Calculated properties

compound & space group & system & theory & remark & result \\
\hline
H-covered Si(001)-2×1, strained by −3.0% in its plane & - & neutral In atom on Si's site, 2.22 nm² cell & r2SCAN+rVV10 & its k-points omit Γ, so the gap may be too wide & highest occupied level of the slab (with In in the fourth atomic layer (between the dimer rows), relative to vacuum) -4.71 eV; lowest unoccupied level of the slab (with In in the fourth atomic layer (between the dimer rows), relative to vacuum) -4.58 eV; highest occupied level of the slab (with In in the fourth atomic layer (under a dimer row), relative to vacuum) -4.74 eV; lowest unoccupied level of the slab (with In in the fourth atomic layer (under a dimer row), relative to vacuum) -4.62 eV \\
clean (-111)-oriented monoclinic HfO2 surface & - & O atom (bonded to H and C, and to Hf of the surface; donating an H bond to O) of intact adsorbed EtCOOH, areal coverage of 0.76 per square nanometer & HSE06 ΔSCF on r2SCAN+rVV10 geometries & its lab check passed, but had no case like this; at best metastable, as a reacted form is lower; a bond of the surface opens & core-level O 1s binding energy (from the vacuum level of the adsorbate-free surface, calibrated to one measured line) 537.72 eV; core-level O 1s binding-energy shift (relative to the substrate's own line) 2.24 eV \\
amorphous In-Ga-Zn oxide (In:Ga:Zn = 3:2:1) & - & Ga atom (with a share of the trapped electrons; neighbours O at 1.88, 1.91 and 1.98 Å; nearest metal In at 2.63 Å; 1.59 Å from the defect) at an O vacancy holding one H (charge -1; as H on metal; the missing O was bonded to 2 In, 1 Ga and 1 Zn; nearest metals Ga at 1.6 Å, In at 2.1 Å, In at 2.2 Å, Zn at 2.9 Å and Zn at 3.0 Å) & r²SCAN & a learned potential made the glass; it may ionize in a larger cell; metals trap two of the electrons, and in HSE06 such forms are almost never as stable as charge +1 & gain of s electrons in the atom's sphere (relative to the same atom without the defect) 0.14 \\
low-cristobalite SiO2(101) (single-silanol coverage: 4.9 nm⁻²) & - & band of the In-O stretch of O bonded to Hf and In (one mode per cell) at the reacting site after the step Hf-O-H* + InMe3 → Hf-O-InMe2* + CH4 (earlier: HfCl4 binds at O-H and loses Cl as HCl, then H2O replaces the grafted group's Cl with OH, releasing HCl (three times)), cell area 1.6 nm² & PBEsol & not checked against measurements; noisy force constants; the product may have lower forms; less sure, as it couples to atoms that were held & infrared intensity (per cell, field normal to the surface) 160 km/mol \\
wurtzite AlN & P63mc & P on Al's site, charge +2, C3v symmetry & RPBE at r2SCAN's lattice & - & mean distance from P to 4 N neighbours (for the defect's P) 1.700 Å \\
amorphous oxide of In and Zn in the atomic ratio 5:1 & - & In atom (bonded to 6 O at 2.09 to 2.34 Å), non-defective cell, melt-quench realization 5 & r²SCAN & such values missed their lab check, which had only other elements; a learned potential made the glass & quadrupole coupling C_Q of ¹¹⁵In -146 MHz; field-gradient asymmetry η 0.29 \\
reaction TiCpCl3* → TiCl3* + (Cp)* on Al-terminated Al3Ti(110) precovered with 5.0 C2H5 per nm² & - & surface cell area 1.4 nm² & harmonic transition-state theory on RPBE//rev-vdW-DF2 & the program warned about an electronic state; the layer rearranges into a higher form than its reference, and a lower one may exist; a lower path, on which other bonds change too, may exist; may be too fast, as any rise to the separated fragments isn't counted; the reactant is unbound in this method, so this means little & log10 of the forward rate constant in s⁻¹ (200 °C) -37.5; log10 of the forward rate constant in s⁻¹ (300 °C) -28.6; log10 of the forward rate constant in s⁻¹ (400 °C) -22.3 \\
C & Fd-3m, cubic & Zr substitutional (ZrC), charge +1, spin 1/2, about Cs symmetry, nucleus: C with 4 C at 1.51 to 1.55 Å, 2.19 Å from the atom with the most spin, mean of 2 alike & HSE06 & - & isotropic ¹³C hyperfine coupling a 6.37 MHz; axial ¹³C hyperfine coupling b (A∥ = a + 2b) 2.11 MHz; net spin on the atom (in its Voronoi cell) 0.013 electrons; net s spin on the atom (in its PAW sphere) 0.001 electrons; net p spin on the atom (in its PAW sphere) 0.008 electrons \\